Computed values

HfNb2TiO8 (space group Pm, monoclinic), under uniaxial strain of -2.4% in the [100] direction by r2SCAN => average DOS within approximately ±0.4 eV of the Fermi level 0.445 states/eV per atom, strain energy E_s 2.956 meV per atom, applied uniaxial stress (σ > 0 for tension) -3.062 GPa